Task: estimate the RPBE//rev-vdW-DF2 result for NH2 adsorbed on Ir(211) precovered with 1.6 acac per nm² (1.82 nm² cell, acac: acetylacetonate) (remark: the same calculation in rev-vdW-DF2 missed its lab check on clean surfaces; the layer has a lower arrangement that the search missed; the search may have missed a lower arrangement of the layer).
Answer: formation energy (against NH3(g) and H2(g)) -0.66 eV

Task: estimate the r²SCAN+rVV10//rev-vdW-DF2 result for PF₃-precovered Ru(0001) (2.9 PF₃ per nm²) with adsorbed COOH (supercell area of 1.02 nm²) (remark: the same calculation in rev-vdW-DF2 missed its lab check on clean surfaces).
Answer: formation energy (against H2O(g), CH4(g) and H2(g)) 1.06 eV and change in adsorption energy from the clean surface (positive if weaker) -0.04 eV

Q: What does optB88-vdW//rev-vdW-DF2 give for Al(C2H5)(dmap) adsorbed on Al-terminated Ni2Al3(10-11) (dmap: 1-dimethylamino-2-propoxide) (remark: the same calculation in rev-vdW-DF2 missed its lab check)?
A: The formation energy (against Al(s), CH4(g), H2O(g), NH3(g) and H2(g)) is 2.36 eV.

Q: What does r²SCAN+rVV10//rev-vdW-DF2 give for tmm adsorbed on Al-terminated NiAl(100) (tmm: trimethylenemethane) (remark: the same calculation in rev-vdW-DF2 missed its lab check)?
A: The formation energy (against CH4(g) and H2(g)) is 2.00 eV.